First-principles data

crystal, case, functional, remark, result
the reaction Ru(CH3)Cp(CO)2* → Ru(CH2)Cp(CO)2* + H* on Ru(0001) precovered with 10.1 O per nm², 1.59 nm² cell, r²SCAN+rVV10//rev-vdW-DF2, the same calculation in rev-vdW-DF2 missed its lab check on clean surfaces' barriers; any barrier to entering the layer is left out, energy of the transition state relative to the gas-phase reactant 0.01 eV
the reaction Rh(hfac)(CO)2* → Rh(hfac)(CO)* + CO* on Rh(211) precovered with 5.6 Al per nm², "1.78 nm² cell, hfac: hexafluoroacetylacetonate", optB88-vdW//rev-vdW-DF2, the same calculation in rev-vdW-DF2 missed its lab check on clean surfaces' barriers, energy of the transition state relative to the gas-phase reactant -5.30 eV
"Al(CH3)2Cl* → Al(CH3)2* + Cl* on C-precovered, Al-terminated Al3Ta(110) (8.6 C/nm²)", 1.4 nm² cell, rev-vdW-DF2, this method missed its lab check on clean surfaces' barriers; the layer has a lower arrangement that the search missed; the surface itself rearranges; may include a further rebuilding of the surface; further bonds break past the saddle, energy of the transition state relative to the gas-phase reactant -2.48 eV
reaction SiH3N(CH3)2* → N(CH3)2* + SiH3* on Ni/Si-terminated NiSi(111) precovered with 1.9 dmap per nm², "1.54 nm² cell, dmap: 1-dimethylamino-2-propoxide", rev-vdW-DF2, this method missed its lab check on clean surfaces' barriers; the layer has a lower arrangement that the search missed; any barrier to entering the layer is left out, energy of the transition state relative to the gas-phase reactant -0.63 eV
surface reaction H2O_ads → OH_ads + H_ads on Mo(321) with 6.3 × 10¹⁴ cm⁻² of preadsorbed I, 1.11 nm² cell, r²SCAN+rVV10//rev-vdW-DF2, the same calculation in rev-vdW-DF2 missed its lab check on clean surfaces' barriers; any barrier to entering the layer is left out, energy of the transition state relative to the gas-phase reactant -0.31 eV
ScCl3* → ScCl2* + Cl* on Al/Sc-terminated Al3Sc(111) with 8.6 preadsorbed CH3 per nm², 1.16 nm² cell, r²SCAN+rVV10//rev-vdW-DF2, "the same calculation in rev-vdW-DF2 missed its lab check on clean surfaces' barriers; any barrier to entering the layer is left out; only an estimate, as no saddle converged", energy of the transition state relative to the gas-phase reactant 0.19 eV
SiH3N(CH3)2* → SiH2N(CH3)2* + H* on Co/Si-terminated CoSi(100) with 3.4 preadsorbed CH2CHCH2 per nm², 1.17 nm² cell, RPBE//rev-vdW-DF2, "the barrier may be too high, as the path starts above the reactants' lowest state; the layer rearranges into a higher form than its reference, and a lower one may exist", "energy of the transition state relative to the gas-phase reactant 1.49 eV; energy of the transition state less that on the clean surface, both relative to the gas 2.21 eV"
decomposition of HCOOH* into COOH* and H* over Ir(211) with MeCp preadsorbed at 1.6 × 10¹⁴ cm⁻², 1.82 nm² cell, RPBE//rev-vdW-DF2, any barrier to entering the layer is left out, energy of the transition state relative to the gas-phase reactant -0.14 eV
the reaction SiH3CH3* → SiH2CH3* + H* on Si-terminated C54-TiSi2(111) precovered with 15.4 F per nm², 1.36 nm² cell, r²SCAN+rVV10//rev-vdW-DF2, "the same calculation in rev-vdW-DF2 missed its lab check on clean surfaces' barriers; the layer has a lower arrangement that the search missed; the surface itself rearranges; counts from the reactant's rearranged layer; the top may be too high, as its layer is in a higher form than the reactant's; may include a further rebuilding of the surface", energy of the transition state relative to the gas-phase reactant 1.85 eV
elementary step Co(CH2CHCH2)(CO)3* → Co(CH2CHCH)(CO)3* + H* on CoSi2(111) (Si termination) with N(CH3)2 pre-adsorbed at 2.7 per nm², 1.49 nm² cell, rev-vdW-DF2, this method missed its lab check on clean surfaces' barriers; any barrier to entering the layer is left out, energy of the transition state relative to the gas-phase reactant -0.39 eV
the reaction Al(CH3)2Cl* → Al(CH3)2* + Cl* on Al-terminated θ-CuAl2(001) precovered with 2.2 Me-amd per nm², "1.83 nm² cell, Me-amd: N,N'-dimethylacetamidinate", optB88-vdW//rev-vdW-DF2, "the same calculation in rev-vdW-DF2 missed its lab check on clean surfaces' barriers; the layer has a lower arrangement that the search missed; counts from the reactant's rearranged layer; the top may be too high, as its layer is in a higher form than the reactant's", energy of the transition state relative to the gas-phase reactant -1.22 eV
SiCl4* dissociation into SiCl3* and Cl* on the Si-terminated (112) surface of tetragonal WSi2 with 12.1 preadsorbed O atoms per nm², 1.24 nm² cell, RPBE//rev-vdW-DF2, "the barrier may be too high, as the path starts above the reactants' lowest state; the surface itself rearranges; the layer rearranges into a higher form than its reference, and a lower one may exist; may include a further rebuilding of the surface; the barrier may be too low, as DFT didn't follow the whole path", energy of the transition state relative to the gas-phase reactant 2.62 eV
reaction AlCpI2* → AlCpI* + I* on Al-terminated NiAl(100), -, optB88-vdW//rev-vdW-DF2, the same calculation in rev-vdW-DF2 missed its lab check, energy of the transition state relative to the gas-phase reactant -3.52 eV
elementary step AlI3* → AlI2* + I* on the Al-terminated (110) surface of Al3Ti at a preadsorbed Al coverage of 17.1 nm⁻², 1.4 nm² cell, rev-vdW-DF2, this method missed its lab check on clean surfaces' barriers; the top lies below the separated reactants or products, "energy of the transition state relative to the gas-phase reactant -1.55 eV; energy of the transition state less that on the clean surface, both relative to the gas 0.88 eV"
the reaction Si3H8* → SiH3SiH2* + SiH3* on Si-terminated tetragonal MoSi2(112) precovered with 5.6 I per nm², 1.24 nm² cell, optB88-vdW//rev-vdW-DF2, "the same calculation in rev-vdW-DF2 missed its lab check on clean surfaces' barriers; the barrier may be far too high, as the path may not begin at the reactant's lowest pose; the surface itself rearranges; the layer rearranges into a higher form than its reference, and a lower one may exist; the search may have missed a lower arrangement of the layer; only an estimate, as no saddle converged", "energy of the transition state relative to the gas-phase reactant 2.04 eV; energy of the transition state less that on the clean surface, both relative to the gas 2.05 eV"